First-principles data

According to r2SCAN meta-GGA, barium indium gallium fluoride (BaInGaF₆) (P3m1, trigonal) has a barium 5p occupation number per atom of 5.9, a mean energy of the filled barium 5p states measured from the valence band edge of -11.79 eV, an indium 5s occupation number per atom of 1.8, a mean energy of the filled indium 5s states measured from the valence band edge of -1.26 eV, an indium 5p occupation number per atom of 0.5 and a mean energy of the filled indium 5p states measured from the valence band edge of -4.68 eV.